Computed values

Q: What does HSE06-D3(BJ) give for the band of the antisymmetric C-H stretch of CH3 bonded to Si (4 modes per cell) at the reacting site after the step SiMe3(NMe2) → SiMe3* + NMe2* on bare MgO(100) (1.4 nm² cell) (remark: not checked against measurements; the product may have lower forms)?
A: The out-of-plane IR intensity per cell is 2.6 km/mol.

Task: estimate the DFT (r2SCAN) result for an H atom (of a hydroxyl; nearest O at 0.970 and 1.96 Å; its O has Zn at 2.05 Å (which has 4 O), Zn at 2.15 Å (4 O), In at 2.30 Å (5 O)) at interstitial H (charge -1; as a hydroxyl; nearest metals Zn at 2.6 Å, Zn at 2.7 Å, Ga at 2.7 Å, In at 2.8 Å and Ga at 2.9 Å) in amorphous 1:3:2 indium-gallium-zinc oxide (remark: such values missed their lab check, which had only other elements; a learned potential made the glass; metals trap two of the electrons, and in HSE06 such forms are almost never as stable as charge +1).
Answer: ²H quadrupolar coupling constant (C_Q) 0.279 MHz and asymmetry parameter η of the electric field gradient tensor 0.06

Task: estimate the PBEsol on HSE06 geometries result for interstitial C (Cᵢ) in beta-gallium(III) oxide (space group C2/m) (charge +1, spin 1/2, about C1 symmetry, nucleus: Ga with 6 O at 1.93 to 2.08 Å, 3.2 Å from the atom with the most spin) (remark: this charge is never the stable one; the isotropic part lacks core polarization).
Answer: gallium-69 contact hyperfine constant 235 MHz and Ga-69 dipolar hyperfine constant A_dip (A∥ = A_iso + 2A_dip) 5.15 MHz

Task: estimate the r2SCAN+rVV10 result for zinc blende AlN with Mg on 12.5% of the cation sites and W on 4.17% of the cation sites (stress-free, one quasi-random Al40Mg6W2N48 cell).
Answer: effective coordination number of aluminum 3.9, average bond distance of Al to its bonded neighbors 1.892 Å, effective coordination number of magnesium 3.8, average bond distance of Mg to its bonded neighbors 2.031 Å, effective coordination number of tungsten 4.0 and average bond distance of W to its bonded neighbors 1.868 Å

Q: What does RPBE give for diffusion of the pair of substitutional P and a vacancy on Ni sites along the coincidence interface of NiAl(110) with Si-terminated 3C-SiC(111) (matched at 10:14 surface cells, rotated by 10.9°, SiC strained by 1.4% and -0.6%) (remark: the same calculation in r2SCAN missed its lab check; an idealized interface)?
A: The migration energy barrier in the [001] direction is 2.79 eV.

Q: What does PBEsol + Kubo-Greenwood give for randomly placed Ru atoms on Al sites in RuAl (space group Pm-3m) (2.8 per 100 lattice sites, or 6% of the Al sites, begun with parallel moments, atoms at rest, averaged over directions, two spin channels in parallel) (remark: spin mixing could raise it)?
A: The ρ_res is 19.8 μΩ·cm and the residual resistivity per unit defect concentration is 7.0 μΩ cm per % of sites.

Task: estimate the DFT (r2SCAN) result for interstitial In near the interface of amorphous HfO2 on amorphous In3GaZn2O8 (5.3 Å into the amorphous HfO2 from interface 1, bonded to 6 O at charge +3, bonded to 1 Hf + 4 O at charge +1) (remark: one site in one model; includes a wider rearrangement of the stack; the defect moves or rebonds away from this site; not converged with the cell's size; its depth differs with its charge; the same calculation in HSE06 missed its lab check).
Answer: effective Hubbard correlation energy U of the defect at charge +2 -0.61 eV

Q: What does ωB97M-V/C-PCM//B3LYP-D4 give for the oxidation of SiH₃-H at its Si-H bond by HF-containing aqueous H₂O₂ (3 further explicit waters, etchant at 1 mol/L, its parts already together, one-step oxidation) (remark: this method missed its lab check)?
A: The free energy of activation ΔG_act (25 °C, max. rise from reactants or any prior minimum) is 143.6 kJ/mol and the log10 of the per-bond transition state theory rate in s⁻¹ at 25 °C with 1 M preformed etchant complex is -12.4.

Q: What does LAK on r2SCAN geometries give for a Zn atom (bonded to 4 O; 2.97 Å from the defect) at an O vacancy (charge +2; the missing O was bonded to 2 In and 1 Zn; nearest metals In at 2.4 Å, In at 2.4 Å, Zn at 2.7 Å, Zn at 3.0 Å and Zn at 3.4 Å) in amorphous indium-zinc oxide (1:3 In:Zn) (remark: such values missed their lab check; a learned potential made the glass)?
A: The ⁶⁷Zn quadrupolar coupling constant C_Q is 47.2 MHz.

Q: What does rev-vdW-DF2 give for an adlayer of OH on the Al-terminated (101̄1) surface of Ni₂Al₃ (1.21 nm² cell) (remark: the surface itself rearranges; at best metastable in rev-vdW-DF2)?
A: The Φ(θ = 17.4 nm⁻²) is 2.91 eV and the Δq_Bader per adsorbate (mean, negative for electron gain) at 17.4 nm⁻² is -0.89 e.

Q: What does hybrid DFT (HSE06) give for an O vacancy with added F near the HfSiO₄/Si(001) interface (0.4 Å into the amorphous HfSiO4 from interface 1, the upper (001) face of Si against HfSiO4) (remark: one site in one model)?
A: The spin-only total magnetic moment of the supercell, charge state +1 is 0.00 Bohr magnetons, the length of the shortest bond formed by the F atom, with Si, charge state +1 is 1.694 Å and the atomic charge of F in the intrinsic atomic orbital basis, charge state +1 is -0.46 e.

Task: estimate the LAK on r2SCAN geometries result for an In atom (bonded to 5 O; to 6 O without the defect; 3.61 Å from the defect) at an O vacancy (charge +2; the missing O was bonded to 2 In and 2 Ga; nearest metals Ga at 2.2 Å, Ga at 2.3 Å, In at 2.3 Å, In at 2.4 Å and Ga at 3.6 Å) in amorphous indium-gallium oxide (3:1 In:Ga) (remark: such values missed their lab check, which had only other elements; a learned potential made the glass).
Answer: C_Q (e²qQ/h) of ¹¹⁵In 292 MHz

Q: What does DFT (r2SCAN) give for a freestanding 3.11-nm-thick (111)-oriented thin film of Ir (iridium) (space group Fm3̄m) (14 atomic layers, with 7.8 F atoms/nm² adsorbed in an ordered layer on the top face, 300 K, current along [10-1]) (remark: not checked against measurements)?
A: The ballistic Landauer conductance per width is 59.9 G₀/nm, the specific ballistic conductance Gb/A is 1.49 ×10¹⁵ S/m², the ballistic conductance per area normalized to the bulk value is 0.744, the electrical conductivity normalized to the bulk value for the same constant relaxation time is 0.558 and the ballistic conductance ratio G/G_clean (same crystallographic direction) is 0.850.

Task: estimate the PBEsol on r2SCAN geometries result for one impact of a neutral 25 eV Xe atom on bare W(110) surface (incident along the normal, aimed at a point 0.1 Å from the highest W atom, on a line that passes 0.10 Å from W at the top and 1.48 Å from W 2.1 Å below the top, slab at 0 K, at the moment of the greatest force on the projectile) (remark: not checked against measurements; one trajectory, not a mean).
Answer: PE vs. resting slab + distant projectile 15.08 eV

Q: What does PBEsol on r2SCAN geometries give for Zn in solid solution in Mo₂C (dimolybdenum carbide) (space group Pbcn) (rich limits set by the pure elements or spontaneous vacancies, ignoring other compounds) (remark: not checked against measurements)?
A: The activation energy for interstitial diffusion at equilibrium under Mo-rich conditions, referenced to the most stable site is 4.17 eV and the activation energy for interstitial diffusion at equilibrium under C-rich conditions, referenced to the most stable site is 4.48 eV.

Q: What does harmonic transition-state theory on rev-vdW-DF2 give for CH₄* → CH₃* + H* on Co/Si-terminated CoSi(100) with 6.8 CH₃/nm² preadsorbed (1.17 nm² cell) (remark: this method missed its lab check on clean surfaces' barriers; the layer rearranges into a higher form than its reference, and a lower one may exist)?
A: The log10 of the backward rate constant in site⁻¹ s⁻¹ at 300 °C and unit coverages is 11.2.

Q: What does transition-state theory with Eckart tunneling on ωB97M-V//ωB97X-D3(BJ) give for the gas-phase silylation SiH2I2 + SiHCl3 → SiHI2SiCl3 + H2 (remark: not checked against measurements)?
A: The base-10 logarithm of the high-pressure-limit probability of reaction per collision at 100 °C is -43.6, the base-10 logarithm of the high-pressure-limit probability of reaction per collision at 200 °C is -35.6, the base-10 logarithm of the high-pressure-limit probability of reaction per collision at 300 °C is -30.3 and the base-10 logarithm of the high-pressure-limit probability of reaction per collision at 400 °C is -26.5.

Q: What does LAK on r2SCAN geometries give for a Ga atom (bonded to 4 O; 2.73 Å from the defect) at interstitial H (charge +1; as a hydroxyl; nearest metals Ga at 2.3 Å, Zn at 2.3 Å, Ga at 2.6 Å, Ga at 2.7 Å and Ga at 2.8 Å) in amorphous Ga-Zn oxide (Ga:Zn = 5:1) (remark: such values missed their lab check; a learned potential made the glass; includes a lasting rearrangement of the glass)?
A: The ⁷¹Ga NMR quadrupolar coupling parameter C_Q is 25.9 MHz.

Task: estimate the DD-r2SCAN result for N on O's site next to a vacancy of Al in rhombohedral LaAlO3 (space group R-3c) (in its lowest form at each charge) (remark: rough, as the host's stress is far from linear; not checked against measurements).
Answer: pressure coefficient of ε(+2/+1) − EV -12 meV/GPa and d(EC − ET)/dp, +2/+1 level 3 meV/GPa

Task: estimate the BEEF-vdW on rescaled rev-vdW-DF2 geometries result for S in place of one Zr atom 4.3 Å below the Si-terminated ZrSi2(021) surface (axes c < a < b, S relaxes off the site) (remark: the same calculation in rev-vdW-DF2 missed its lab check on pure metals).
Answer: energy to replace one zirconium atom with sulfur, using gaseous H₂S minus H₂ as the source and solid zirconium as the sink 4.53 eV and ΔE_seg (this site minus the equivalent site at 4.6 Å depth) 0.34 eV

Task: estimate the PBE0-D3(BJ)//ωB97X-D3(BJ) result for the gas-phase dissociative electron attachment e⁻ + WHEt5 → WEt5 + H⁻ (remark: not checked against measurements).
Answer: thermochemical threshold at 0 K 1.45 eV

Task: estimate the DFT (r2SCAN) result for the Ca–C complex (Ca_Zr–C_O) in monoclinic zirconium dioxide (charge -2, at a 3-fold site of O, C1 symmetry).
Answer: carbon–oxygen bond distance in the defect center 1.539 Å and total spin magnetic moment 0 Bohr magnetons

Q: What does RPBE//rev-vdW-DF2 give for the reaction SiF2CH3* → SiFCH3* + F* on Si-terminated Mo5Si3(110)?
A: The forward activation barrier from the adsorbed reactant is 0.43 eV.

Task: estimate the hybrid DFT (HSE06) result for the H–Sn complex (Hᵢ–Sn_C) in cubic diamond (carbon) (net spin 1 μB at charge 0 and 0 μB at charge -1) (remark: the pair isn't bound at some charges; such barriers missed their lab check, and real ones can be far lower).
Answer: electron capture barrier from Marcus theory (initial charge state 0) 1.13 eV

Q: What does r2SCAN with semicore states give for an O atom (bonded to 2 In and 2 Ga at 1.94 to 2.44 Å) in amorphous In-Ga-Zn oxide (In:Ga:Zn = 1:2:1) (defect-free, quenched sample 8) (remark: such values missed their lab check; a learned potential made the glass)?
A: The ¹⁷O quadrupole coupling constant (C_Q) is 5.18 MHz.

Task: estimate the optB86b-vdW on r2SCAN geometries result for Ge substituting for C (Ge_C) in WC (tungsten carbide) (space group P6̄m2) (remark: not checked against measurements).
Answer: dissolution energy of Ge with bulk Ge and diamond as reference states 4.66 eV

Q: What does transition-state theory on HSE06-D3(BJ)//r2SCAN+rVV10 with a ωB97M-V cluster correction give for the etch step (*Ge)2(*GeH)Ge• + C2F6(g) → (*Ge)2(*GeH)GeF + CF3(CF2)(g) (the dangling bond taking F from C2F6) on H-Ge(100) surface (2×1, 1 H on each dimer atom) (1.28 nm² cell) (remark: r2SCAN+rVV10 missed its lab check on barriers; semilocal DFT tends to lower or remove radicals' barriers)?
A: The log10 of the forward rate per vacant site (s⁻¹) from the gas at a reactant partial pressure of 1 Torr and 25 °C is -23.7, the log10 of the forward rate per vacant site (s⁻¹) from the gas at a reactant partial pressure of 1 Torr and 250 °C is -12.4, the log10 of the forward rate per vacant site (s⁻¹) from the gas at a reactant partial pressure of 1 Torr and 600 °C is -6.1, the decadic logarithm of the barrier-crossing rate constant in s⁻¹ from the adsorbed state at 25 °C is -15.5 and the decadic logarithm of the barrier-crossing rate constant in s⁻¹ from the adsorbed state at 250 °C is -3.1.

Q: What does PBEsol on r2SCAN geometries give for interstitial Mn diffusion in MoP (molybdenum phosphide) (space group P6̄m2) (remark: not checked against measurements)?
A: The diffusion barrier along [001] is 1.34 eV, the migration barrier in all three dimensions is 2.51 eV and the solution energy at the highest saddle point, relative to bulk Mn is 5.13 eV.

Q: What does r2SCAN+rVV10 give for one He atom in amorphous SiOₓ with x = 1.75 (modelled as Si40O70) (at one cell's bottleneck, in a ring of 10 Si and 9 O atoms, centred 2.19 Å from the nearest atom of the undisturbed glass, closest contact He to O 2.36 Å) (remark: the glass is a bond-switching model)?
A: The hop length d over the migration barrier is 5.8 Å, the net displacement of the most displaced host atom in the barrier-crossing event is 0.0 Å, the energy barrier for that single jump from its higher-energy side at coarser settings is 0.29 eV and the activation energy for that single hop out of the deeper well (coarser computational settings) is 0.30 eV.

Task: estimate the hybrid DFT (HSE06) result for a Ga vacancy near the interface of SiO2 on the polar faces of Al0.25Ga0.75N (0.8 Å into the Al0.25Ga0.75N from interface 1, the metal face, (0001), of Al0.25Ga0.75N against SiO2, at a site bonded to 3 N + 1 O) (remark: one site in one model; a metastable level; includes a wider rearrangement of the stack; not converged with the cell's size; this method missed its lab check).
Answer: E(-1/-2) − EV, with EV of amorphous SiO₂ 3.17 eV and trap level (-1/-2) below EC of a-SiO₂ 4.31 eV

Q: What does harmonic transition-state theory on optB88-vdW//rev-vdW-DF2 give for Rh–PF₃ bond cleavage in adsorbed Rh(PF₃), giving Rh* + PF₃*, on Rh(100) (remark: the same calculation in rev-vdW-DF2 missed its lab check on barriers; the saddle is mainly another motion than the bond's breaking)?
A: The log10 of the backward rate constant in site⁻¹ s⁻¹ at 300 °C and unit coverages is 10.6.

Q: What does HSE06 ΔSCF on r2SCAN+rVV10 geometries give for a surface N atom (bonded to 2 Si, and to Si of the adsorbate; level with the adsorbate-free surface's top heavy atom) beside reacted SiH2Cl2 (split into ClH2Si (on N) and Cl (on Si)) on bare (101̄0) β-Si₃N₄ (coverage 0.76 per nm²) (remark: its lab check passed, but had no case like this; other products may be lower)?
A: The N 1s binding energy (referenced to the vacuum level of the adsorbate-free surface, calibrated to one measured line) is 403.22 eV and the ΔEB(N 1s) relative to the substrate line is -0.37 eV.